crystal	symmetry	system	functional	remark	result
adsorbed layer of NH on Si-terminated NiSi2(111)	-	supercell area of 1.15 nm²	optB88-vdW//rev-vdW-DF2	not checked against measurements; lies above a mixture of thinner and denser layers in rev-vdW-DF2	ΔE_f per adsorbate at 3.5 nm^-2 vs. NH3(g) and H2(g), mean 0.17 eV
conversion of adsorbed CNC(CH3)NCHO and adsorbed oxygen into adsorbed CNC(CH3)NCO and adsorbed OH on Ir(111)	-	-	optB88-vdW//rev-vdW-DF2	not checked against measurements	energy of reaction with all species adsorbed separately 0.06 eV
interstitial F in a stack of orthorhombic Hf0.5Zr0.5O2 between TiN(111) electrodes	-	interface #1, 1.1 Å from the electrode's outermost atomic layer, 6.3×10¹³/cm²	HSE06	one site in one model; run without spin; not checked against measurements	E^f at E_F of the metal electrode, vs. F2 molecules -4.53 eV
tetragonal PbTiO3	P4mm, tetragonal	Ru substituting for Ti (Ru_Ti)	r2SCAN with HSE06 band edges	such peaks were too low in GaN	peak emission energy E_em for electron capture at charge +1 (if radiative) 1.21 eV
Ti + Ru system (two neutral atoms in free space)	-	lowest potential curve found, separated-atom asymptote set to zero	scalar-relativistic CCSD(T)	not checked against measurements	interaction energy at a separation of 1.6 Å -3.350 eV
amorphous GeS2	-	reaction Ge-S + H2O → Ge-OH + H-S of one molecule with one Ge-S bond, at one 2.26 Å bond picked as typical, with the attacked Ge bonded to 4 S, and the leaving S to 2 Ge at an angle of 82° to the bond	transition-state theory on r2SCAN+rVV10	not checked against measurements; a learned potential made the glass; no tunnelling or back reaction	log10 of the attempt frequency in s⁻¹ at 25 °C, including the zero-point energy factor 12.4; log10(k/s⁻¹) at 400 °C, with the molecule already next to the bond 5.8; common logarithm of the rate per bond in s⁻¹ at sorption equilibrium with 1 bar of gas at 400 °C -1.3; log10 of the attempt frequency in s⁻¹ at 400 °C, including the zero-point energy factor 12.0; log10(k/s⁻¹) at 900 °C, with the molecule already next to the bond 8.3; common logarithm of the rate per bond in s⁻¹ at sorption equilibrium with 1 bar of gas at 900 °C 1.4
gas-phase ligand exchange MoH2Cp2 + AlCl3 → MoH2CpCl + AlCpCl2	-	-	ωB97M-V//ωB97X-D3(BJ)	-	Eckart tunneling correction factor for the highest transition state at 100 °C 1; Eckart tunneling correction factor for the highest transition state at 200 °C 1; Eckart tunneling correction factor for the highest transition state at 300 °C 1; Eckart tunneling correction factor for the highest transition state at 400 °C 1
the aqueous cleavage of the B-O bond of B(OH)2-OSi(OH)3 (a cluster model of borosilicate glass) by OH⁻	-	3 further explicit waters, etchant at 1 mol/L, associative path	B3LYP-D4/C-PCM	this method missed its lab check	Gibbs free energy increase at 25 °C between the two points that define the ωB97M-V barrier 44.0 kJ/mol
Yb-substituted wurtzite GaN (25% cation-site substitution)	-	σ = 0, single SQS configuration, Ga36Yb12N48	r2SCAN	not checked against measurements	√(C_33^D/ρ) 6.16 km s⁻¹
vapor-phase conversion of IrF6 to Ir(N(CH3)2)F5 by ligand exchange with SiH3N(CH3)2 (byproduct SiH3F)	-	-	PBE0-D3(BJ)//ωB97X-D3(BJ)	not checked against measurements; strong spin-orbit coupling is left out	enthalpy of activation at 298 K relative to the separated reactants on the quartet path -29.5 kJ/mol
zircon-type HfSiO4	-	N–H complex (N_O–H_i), q = 0, point group C1	r2SCAN	-	hydrogen–nitrogen bond distance in the defect center 1.025 Å; H···O distance from the defect H atom to the nearest acceptor it points toward 2.118 Å; total spin magnetic moment 0 μB
reaction of CuCl with HCOOH to form Cu(HCOO) and HCl in the gas phase	-	-	r2SCAN-D4//ωB97X-D3(BJ)	the same calculation in ωB97M-V missed its lab check on transition metals' reaction enthalpies	enthalpy change of the reaction at 298 K 42.1 kJ/mol
fluorinated monoclinic ZrO2(-111), with 18.0 F per nm²	-	etch step *ZrF4 + HF(g) → *ZrF4-F + H (on 1 O) (HF splitting its H-F bond), at a site with one Zr that starts bonded to O at 1.97, O at 1.99, O at 2.24, F at 2.02, F at 2.07, F at 2.16 and F at 2.36 Å, 1.33 nm² cell	r2SCAN+rVV10	not checked against measurements; the product is barely a minimum; the surface is metastable, as it has a lower form	backward barrier 0.02 eV
production of CF3⁻ plus CF3CFC(O)CF2CF3 by dissociative attachment of a free electron to vapor-phase C6F12O	-	parent molecule: perfluoro(2-methyl-3-pentanone)	B2GP-PLYP-D3(BJ)//ωB97X-D3(BJ)	not checked against measurements	0 K thermochemical threshold energy 1.69 eV
wurtzite Al0.67Sc0.33N with Y on 8.33% of the cation sites	-	(0001) film at -2% biaxial strain, one quasi-random Al28Sc16Y4N48 cell	LDA	not checked against measurements	lattice parameter a 3.244 Å; unit-cell dimension along the c axis 5.075 Å
wurtzite-type GaN with magnesium substituted on 25% and zirconium on 25% of the cation sites	-	σ = 0, single SQS configuration, Ga24Mg12Zr12N48	r2SCAN+rVV10	not checked against measurements	piezoelectric coupling coefficient k_t^2 23.4 %
amorphous SiOCN network in which 11% of the atoms are hydrogen (simulation cell Si40O40N18C10H14)	-	one H2 molecule, at one cell's bottleneck, in a ring of 8 Si, 1 C, 2 N and 5 O atoms, centred 2.15 Å from the nearest atom of the undisturbed glass, closest contact H to H 2.09 Å, at the transition state	r2SCAN+rVV10	the glass is a bond-switching model; the top is approximate, as no saddle converged	harmonic vibrational frequency of the guest's highest mode with the glass atoms frozen 4410 cm-1; rigid-host harmonic frequency ω of guest mode 2 (in descending order of frequency) 440 cm-1; 3rd highest harmonic normal-mode frequency of the gas species with the glass network fixed 420 cm-1; harmonic vibrational frequency of the guest's 4th highest mode with the glass atoms frozen 340 cm-1; harmonic vibrational frequency of the guest's 5th highest mode with the glass atoms frozen 200 cm-1
gaseous GaCl(OH2)	-	name: aquachlorogallium	binary-encounter-Bethe (BEB) theory on Hartree-Fock orbitals with an ωB97M-V threshold	not checked against measurements	electron-impact ionization rate constant (Maxwellian EEDF, T_e = 2 eV) 3.1e-16 m³/s; electron-impact ionization rate constant (Maxwellian EEDF, T_e = 3 eV) 2.3e-15 m³/s; electron-impact ionization rate constant (Maxwellian EEDF, T_e = 5 eV) 1.4e-14 m³/s; electron-impact ionization rate constant (Maxwellian EEDF, T_e = 10 eV) 6.6e-14 m³/s
gas-phase reaction AsH2Et → AsH3 + C2H4	-	-	PBE0-D3(BJ)	not checked against measurements	reaction enthalpy ΔH_r at T = 298 K 112.1 kJ/mol; ΔrS(298 K, 1 bar) 139 J/(mol K)
β-Si3N4(0001) with 6.0 OH/nm² and 6.0 NH/nm²	-	reaction O-H* + HfCp(NMe2)3 → O-Hf(NMe2)3* + CpH (HfCp(NMe2)3 = (cyclopentadienyl)tris(dimethylamido)hafnium), surface cell area 1.50 nm²	optB88-vdW//r2SCAN+rVV10	r2SCAN+rVV10 missed its lab check on barriers; an approximate top, which may be no true saddle; the slab has a lower form	energy barrier with respect to the adsorbed state 1.03 eV; apparent barrier (transition state vs. separated reactants) 0.14 eV
free-standing α-Al2O3(01-12) thin film (corundum, R-3c, 8 cation layers)	-	planes indexed in a 4.8 × 4.8 × 13.0 Å lattice, strained by +2% along both in-plane axes, bare surfaces	r2SCAN+rVV10	not checked against measurements	average cation Bader charge in cation layer 1 from the surface (averaged over both surfaces) 2.50 e; average cation Bader charge in cation layer 2 from the surface (averaged over both surfaces) 2.51 e; average cation Bader charge in cation layer 3 from the surface (averaged over both surfaces) 2.52 e; average cation Bader charge in cation layer 4 from the surface (averaged over both surfaces) 2.52 e
diamond cubic Si	Fd-3m	Bi on Si's site next to interstitial Cl, charge 0, atom: Cl with 1 Si at 2.09 Å and 1 Bi at 2.71 Å, part of the defect	r2SCAN ΔSCF	such values missed their lab check, which had only other elements; one k-point can split like atoms by about 0.3 eV	Cl 2p XPS chemical shift vs. interstitial Cl (q = +1) -1.48 eV; Cl 2p BE shift due to initial-state effects, relative to the Cl_i defect at q = +1 -1.50 eV; final-state component of the Cl 2p CLS (vs. Cl_i with q = +1) 0.02 eV
WSSe-on-MoSe2 heterobilayer in AbA CaC registry (Se-W-S with Se at the interface)	-	stacking sequence read from the bottom up, capital letters denote anions, lattice-matched by strain	rev-vdW-DF2	not checked against measurements	potential step ΔV (upper minus lower vacuum) -629.5 mV; rigid-layer shear (C) mode frequency 16.7 cm-1; out-of-plane rigid-layer mode frequency 28.2 cm-1
bare (0001) face of ruthenium	-	reaction Hf(NMe2)4 → Hf(NMe2)3* + NMe2* (Hf(NMe2)4 = tetrakis(dimethylamido)hafnium) at a full inhibitor layer of 3-hexyne (bound by hexyne → C6H9* + ½ H2; 3.2 per nm²), cell footprint 1.57 nm², gas pressure set to 10 Pa	transition-state theory on optB88-vdW//r2SCAN+rVV10	not checked against measurements; from a constrained structure, not a true saddle; the final products' energy is unknown; with estimated vibrations	log10 of the net rate per site in s⁻¹ at 150 °C, for this reaction in the absence of competing ones -37.2; log10 of the net rate per site in s⁻¹ at 250 °C, for this reaction in the absence of competing ones -31.3; log10 of the net rate per site in s⁻¹ at 350 °C, for this reaction in the absence of competing ones -27.4
[Pd(H2O)4]²⁺(aq) + C2H3N3(aq) ⇌ [Pd(C2H3N3)(H2O)3]²⁺(aq) + H2O	-	ligand, in any protonation state: 1,2,4-triazole	ωB97M-V/C-PCM//B3LYP-D4 with no outer waters	the same calculation in ωB97M-V/SMD missed its lab check	decadic logarithm of the complexation constant at 25 °C 13.5
a shorted capacitor of wurtzite AlN (0001) between W(111) electrodes	-	8 cation planes thick, bcc W strained to fit the film, abrupt single-domain model	r2SCAN+rVV10	the same calculation in HSE06 missed its lab check	electron injection barrier at the electrode from which the polarization points away 2.78 eV; electron barrier Φ_e at the interface with positive bound polarization charge 2.54 eV; p-type SBH (polarization away from the interface) 2.15 eV; Φ_p (P pointing toward the interface) 2.39 eV
N_O defect in a-Ga-Zn-O (Ga/Zn = 1/1)	-	charge 0, with N bonded to Ga at 1.89 Å, Zn at 1.96 Å, Zn at 2.05 Å, Zn at 2.24 Å	r2SCAN	a learned potential made the glass	QTAIM charge of that N atom -1.23 e
gaseous AsHI	-	name: hydridoiodoarsenic	ωB97M-V//ωB97X-D3(BJ)	not checked against measurements	VIE 8.56 eV; adiabatic ionisation potential (AIP) 8.51 eV; AEA 1.73 eV
gaseous RuCpMe	-	name: (cyclopentadienyl)(methyl)ruthenium	ωB97M-V without VV10//ωB97X-D3(BJ)	-	total dipole moment 1.50 D
wurtzite AlN with In on 16.7% of the cation sites	-	(0001) film at -1% biaxial strain, one quasi-random Al40In8N48 cell, lowest unconstrained path found for polarization reversal in 48 formula units	HSE06 on r2SCAN+rVV10 geometries	-	theoretical VBM–CBM gap (at the transition state) 4.01 eV
the Al vacancy on Lu-terminated C15 Al2Lu(100)	-	ideal cut, lowest-energy termination	RPBE	not checked against measurements; its lowest form is Lu vacancy plus Lu on Al's site; this ideal face wouldn't be stable in equilibrium	E_f^eff at 300 °C (relative to stoichiometric bulk) 0.28 eV
bixbyite In2O3	Ia-3, cubic	O vacancy (V_O), charge +2, atom: O with 4 In at 2.13 to 2.33 Å, 2.6 Å from the defect	r2SCAN ΔSCF	such values missed their lab check	E_B(O 1s) − E_B(O 1s, perfect crystal) 1.13 eV; O 1s initial-state CLS vs. defect-free bulk 1.29 eV; final-state term of the O 1s CLS (referenced to the defect-free bulk) -0.16 eV